Simulation summary

formula  symmetry  system  theory  remark  result
Zn13Fe2S6Se9  P1  far pair  MACE-MPA-0+D3(BJ) (machine-learned potential)  -  defect pairing energy (negative when pairing is favourable) -0.046 eV
InAl4AsPSb3  Cm  -  HSE06  -  computed energy gap 1.4 eV
Ca2Ag4Zn3Al  C222  Ga dopant on a Zn site (8-fold site), 1 in 9  HSE06  -  substitution energy E_sub -0.3 eV
PbCd3SeS3  Cm  -  r²SCAN  -  computed energy gap 1.6 eV
TiTaMnIr(110) surface  F-43m  6.5 Å film  PBEsol  -  γ_surf 2.5 J m-2
scheelite GdVO4(001) surface  -  5.6 Å film  PBEsol+SOC  -  valence band maximum below the vacuum level 7.2 eV
ordered NiTe0.5Se1.5  R-3m  free-standing 2D crystal, 1 layer  rVV10  -  enthalpy of formation -0.1 eV atom⁻¹
Ir2NiGe4(110) surface  C2/m  10.1 Å film  PBEsol+DMFT  -  largest screened d-shell local moment in the paramagnetic phase 0.052 Bohr magnetons; max. d-shell μ_inst 1.000 Bohr magnetons; QP mass enhancement 1.044
SiSO  I2_12_12_1  -  HSE06  -  enthalpy of formation -1.7 eV atom⁻¹
CoSb2O3Br2  -  sheet  BEEF-vdW  -  electron affinity 4.8 eV
SiSb4Te7  P-3m1  Bi dopant on a Si site, 1 in 4  r²SCAN  doubtful: it includes the strain energy of another functional's geometry  substitution energy E_sub -0.4 eV
RhBi4(110) surface  P4/nbm  13.3 Å film  r²SCAN  -  γ_surf 0.4 J m-2
LaIrAl  -  (010) film, about 8 Å thick (on the ordered crystal's own axes), with Sb for the outermost Al  HSE06  -  work function 3.4 eV
ordered HfS1.2Se0.4Te0.4  Cm  neutral Te vacancy defect (site 1 of 2), 30-atom cell, from the pure elements  r²SCAN+D3(BJ)  -  formation energy E_f 3.2 eV
Si3C(001) surface  Cmcm  10.0 Å film  MS-PBEl  doubtful: it includes the strain energy of another functional's geometry  γ_surf 1.5 J m-2
wurtz-stannite Cu2HgSiS4  -  Zr dopant on a Hg site, 1 in 4  r²SCAN+D3(BJ)-ATM  doubtful: it includes the strain energy of another functional's geometry  substitution energy E_sub -1.7 eV
RhCo4Al5(101) surface  P4/mmm  11.2 Å film  r²SCAN  -  mean nearest-neighbor separation 2.442 Å; film thickness (nucleus to nucleus) 10.66 Å; shortest nearest-neighbor distance 2.377 Å
ordered GaTe0.5Se0.5  P3m1  -  PET-OMat-S+D3(BJ) (machine-learned potential)  -  Voigt–Reuss–Hill shear modulus 17.36 GPa; Hill-averaged Young's modulus 43.34 GPa; elastic constant C11 77.90 GPa; elastic constant C12 22.53 GPa; elastic constant C13 11.55 GPa; elastic constant C33 34.68 GPa
Sc4O  Cmce  (110) surface, 11.2 Å film  HSE06  doubtful: it includes the strain energy of another functional's geometry  γ_surf 1.5 J m-2
TiV5(100) surface  Cmmm  10.8 Å film  HSE03  -  mean density of states in a window of roughly ±0.2 eV centred on E_F 1.228 states/eV per atom
Mn2IrSi  F-43m  -  PBEsol  -  mean density of states in a window of roughly ±0.4 eV centred on E_F 0.649 states/eV per atom; spin polarization near the Fermi level 82.35 %; maximum spin magnetic moment on a single atom 2.849 Bohr magnetons
TiPtSe4  C2/m  free-standing 2D crystal, 1 layer  HSE06+D3  -  mean nearest-neighbor separation 2.464 Å; thickness excluding van der Waals radii 3.307 Å; lattice parameter a 3.591 Å; b-axis lattice constant 5.965 Å
CuBC4N4  P-43m  In dopant on a Cu site, 1 in 4  PBEsol+U  doubtful: the result may have an error that comes from the set-up or the analysis  maximum spin magnetic moment on a single atom 0.117 Bohr magnetons
IrCoNiAl3(010) surface  Amm2  8.2 Å film  HSE06  doubtful: it includes the strain energy of another functional's geometry  γ_surf 2.0 J m-2